DFT results

ScLaBiAlO6 (R3) by WC (remark: doubtful: it includes the strain energy of another functional's geometry) => energy of mixing ΔE_mix (reference states: ScBi2AlO6 and ScLa2AlO6, both in space group R3) 8.684 meV per atom